Computed values

PET-OMat-S+D3(BJ) (machine-learned potential) predicts that SiS₂ in Pa-3 has an energy relative to the Ibam phase of 386.1 meV per atom.